Simulation summary

1. bare Ru(0001) surface, reaction Hf(NMe2)4 → C8H23HfN4* + H* (by C-H scission; Hf(NMe2)4 = tetrakis(dimethylamido)hafnium) at a full inhibitor layer of CF3COOH (bound by CF3COOH → C2O2F3* + ½ H2; 6.3 per nm²), lateral cell area: 1.57 nm²: r²SCAN+rVV10 (remark: other bonds change too; the inhibitors move aside, over an unknown barrier) q_Bader of the reacting Ru atom at the transition state 0.09 e, q_Bader of the reacting C atom at the transition state 0.50 e, q_Bader of the reacting H atom at the transition state -0.15 e